{"formula": "(100) Fe2O9S2 surface", "sg": "C2/m, no. 12", "xc": "r2SCAN+U", "surface energy [J/m2]": 0.51}
{"formula": "MgCd3S4", "sg": "P-43m", "xc": "G0W0 from r2SCAN (with r2SCAN's spin-orbit coupling added)", "calculated least direct gap by G0W0 with spin-orbit coupling [eV]": 3.05, "calculated excess of the least direct gap over the band gap by G0W0 with spin-orbit coupling [eV]": 0.00}
{"formula": "BaZnO2", "sg": "P3121", "xc": "PBEsol, with the gap widened to HSE06's", "electronic permittivity with the gap widened to HSE06's": 3.7, "static permittivity with the gap widened to HSE06's": 15.0}
{"formula": "CoSnP2O8", "sg": "P21/m, no. 11", "xc": "r2SCAN+U", "remark": "without scattering by spins", "lattice thermal conductivity along a at 300 K by the Boltzmann equation in r2SCAN+U [W/(m K)]": 5.71, "lattice thermal conductivity along b at 300 K by the Boltzmann equation in r2SCAN+U [W/(m K)]": 6.27, "lattice thermal conductivity along c at 300 K by the Boltzmann equation in r2SCAN+U [W/(m K)]": 4.22, "lattice thermal conductivity in its best direction at 300 K by the Boltzmann equation in r2SCAN+U [W/(m K)]": 6.27, "mean lattice thermal conductivity with one isotope of each element at 300 K by the Boltzmann equation in r2SCAN+U [W/(m K)]": 5.43}
{"formula": "YNi3Si2", "sg": "C2/m", "xc": "r²SCAN", "remark": "the magnetic order is undecided", "magnetic moment [μB/atom]": 0.05}
{"formula": "copper(I) tetracyanoborate (CuBC4N4)", "sg": "P-43m, no. 215", "case": "(110) surface", "xc": "r2SCAN+rVV10", "surface energy [J/m2]": 0.36}
{"formula": "rocksalt germanium monoselenide", "experimental value": "GeSe (Pnma): formation enthalpy = -50.3 kJ/mol, or -0.261 eV/atom (298.15 K, fluorine combustion calorimetry)", "xc": "r2SCAN+rVV10", "formation energy [eV/atom]": -0.17}
{"formula": "(21-31) Al3Ti4 surface", "sg": "P6/mmm, no. 191", "xc": "r²SCAN", "surface energy [J/m2]": 2.12}